First-principles data

AgSc(SeO4)2 (C2/m)
functional: DFT-r2SCAN
ρ: 4.13 g cm⁻³
energy relative to competing phases: 11 meV/atom
cohesive energy: 4.18 eV atom⁻¹

Sc3RhS6 (R3)
functional: r2SCAN+rVV10
ρ: 3.63 g cm⁻³
energy relative to competing phases: 109 meV/atom
cohesive energy: 5.41 eV atom⁻¹

Sr-åkermanite (Sr2MgSi2O7) (P-421m)
functional: DFT-r2SCAN
ρ: 3.68 g cm⁻³
energy relative to competing phases: -18 meV/atom
cohesive energy: 6.12 eV atom⁻¹

Sc2ON (P4/mmm)
functional: DFT-r2SCAN
ρ: 4.48 g cm⁻³
cohesive energy: 6.66 eV atom⁻¹
total density of states (TDOS) at E_F: 0.255 per eV per atom

Si39C41 (I-4m2)
functional: DFT-r2SCAN
ρ: 3.17 g cm⁻³
energy relative to competing phases: 46 meV/atom
cohesive energy: 6.42 eV atom⁻¹

ScTiCu2As3 (R3m)
functional: DFT-r2SCAN
ρ: 6.13 g cm⁻³
energy relative to competing phases: 23 meV/atom
cohesive energy: 4.32 eV atom⁻¹
total density of states (TDOS) at E_F: 0.20 per eV per atom

NbMo2C2O2 (P-3m1)
functional: DFT-r2SCAN
ρ: 7.18 g cm⁻³
energy relative to competing phases: 341 meV/atom
cohesive energy: 6.46 eV atom⁻¹
total density of states (TDOS) at E_F: 0.48 per eV per atom

Sc2Hf3Sb3 (Cmcm)
functional: DFT-r2SCAN
ρ: 9.43 g cm⁻³
cohesive energy: 4.99 eV atom⁻¹
total density of states (TDOS) at E_F: 0.68 per eV per atom

MnGa(AsF6)F6 (P1)
functional: r2SCAN+U+rVV10
ρ: 4.04 g cm⁻³
energy relative to competing phases: 44 meV/atom

KLa7Pt2Rh2Te6 (P-3m1)
functional: r2SCAN+D4
ρ: 7.10 g cm⁻³
energy relative to competing phases: 24 meV/atom
total density of states (TDOS) at E_F: 0.54 per eV per atom

Mg9W12(OH)2S24IBr9Cl6 (P3)
functional: DFT-r2SCAN
ρ: 4.90 g cm⁻³
energy relative to competing phases: 22 meV/atom
cohesive energy: 4.60 eV atom⁻¹

Y2ThNi2 (C2/m)
functional: DFT-r2SCAN
ρ: 7.65 g cm⁻³
energy relative to competing phases: 1 meV/atom
cohesive energy: 5.02 eV atom⁻¹
total density of states (TDOS) at E_F: 0.78 per eV per atom

MgCd2BeTe4 (I-4)
functional: r2SCAN+rVV10
ρ: 5.19 g cm⁻³
energy relative to competing phases: 20 meV/atom
cohesive energy: 2.91 eV atom⁻¹

MgGe2Te3 (P-3m1)
functional: r2SCAN+rVV10
ρ: 5.79 g cm⁻³
energy relative to competing phases: 71 meV/atom
cohesive energy: 3.23 eV atom⁻¹

iron(III) tantalate (P2/c)
functional: r2SCAN+U
ρ: 7.61 g cm⁻³
energy relative to competing phases: -19 meV/atom

neodymium oxide (P-3m1)
functional: DFT-r2SCAN
ρ: 7.22 g cm⁻³
energy relative to competing phases: 6 meV/atom
experiment: density = 7.2 g/cm³

AgNi4O8 (I4/m)
functional: DFT-r2SCAN
ρ: 6.23 g cm⁻³
energy relative to competing phases: -16 meV/atom
cohesive energy: 4.29 eV atom⁻¹
total density of states (TDOS) at E_F: 0.35 per eV per atom

Ag15MgCd8AlGe7Se32 (P1)
functional: HSEsol
ρ: 5.65 g cm⁻³
energy relative to competing phases: 23 meV/atom

TaFeAs (F-43m)
functional: DFT-r2SCAN
ρ: 11.43 g cm⁻³
energy relative to competing phases: 53 meV/atom
cohesive energy: 5.53 eV atom⁻¹

B2AsP (P-4m2)
functional: r2SCAN+rVV10
ρ: 4.20 g cm⁻³
energy relative to competing phases: 23 meV/atom
cohesive energy: 5.09 eV atom⁻¹

Ba4AgSbTe2 (P4/mmm)
functional: r2SCAN+rVV10
ρ: 5.02 g cm⁻³
cohesive energy: 3.85 eV atom⁻¹

Ag2PbAl2Sn3S8 (P2_1)
functional: r2SCAN+rVV10
ρ: 4.79 g cm⁻³
energy relative to competing phases: 40 meV/atom
cohesive energy: 3.94 eV atom⁻¹

AlHfF7 (Pnma)
functional: DFT-r2SCAN
ρ: 5.11 g cm⁻³
energy relative to competing phases: 42 meV/atom
cohesive energy: 5.73 eV atom⁻¹

ZrRuTe (F-43m)
functional: DFT-r2SCAN
ρ: 8.53 g cm⁻³
energy relative to competing phases: -53 meV/atom
cohesive energy: 5.58 eV atom⁻¹